Calculations on PbCdSSe (P-6m2) (at 1.5 GPa) with r²SCAN+rVV10 yield a calculated Eg of 0.00 eV. With HSE06@PBE, we obtain for monoclinic Tl6BiSbO6 (Cm) a calculated Eg of 2.08 eV. With r²SCAN+rVV10, we obtain for PdAuSn6Bi2 (C2) (on the lattice of NiAuSn6Bi2) a calculated Eg of 0.00 eV. Calculations on NiAgIn (P63/mmc) with RPBE yield a calculated Eg of 0.00 eV.